Calculated properties

fluorinated monoclinic ZrO2(-111), with 18.0 F per nm², etch step *ZrF5 + *O + HF(g) + HF(g) → *ZrF5-F + *O-H + HF(g) (HF splitting its H-F bond over ZrF5 and O, with a second HF as the proton's relay), 1.33 nm² cell | r²SCAN+rVV10 (remark: other bonds change too; the product isn't quite the equation's; the surface is metastable, as it has a lower form) | ZPE correction to the reaction energy (separated reactants → separated products): 0.12 eV